Calculations on CaSc2O4 (Pnma) (element: O) with r2SCAN-L yield an average ¹⁷O isotropic shielding of -132 ppm and an intersite ¹⁷O chemical shielding spread of 47 ppm.

Calculations on Zn2InPN4 (Pmn2_1) with r2SCAN+rVV10 yield a calculated band gap of 1.86 eV.

Calculations on Ni5B3 (Cmcm) with r²SCAN yield a bulk modulus B0 of 230 GPa.

Calculations on SrLaNiTaO6(310) surface (Cm) with r2SCAN+U (remark: perhaps lowered by a distortion) yield a surface formation energy of 1.29 J/m².

With r²SCAN, we obtain for TcCo5Al4 (P4/mmm) (remark: the magnetic order is undecided) a net spin moment of 0.43 μB per atom.

With r²SCAN, we obtain for the F_i defect in Hf5Ge4 (Pnma) an Eb of one added F atom of 2.55 eV, a lattice volume expansion due to a single fluorine interstitial of 8.3 Å³ and a change in the cell's net magnetic moment due to a single fluorine interstitial of 0.00 Bohr magnetons.

With r²SCAN, we obtain for MnAl2 (P4/mmm) a shear modulus of 74 GPa and a Young's modulus (Y) of 174 GPa.

Calculations on LTT La2CoO4 with HSE06 yield a calculated direct band gap of 2.93 eV and a calculated Eg (with SOC) of 2.89 eV.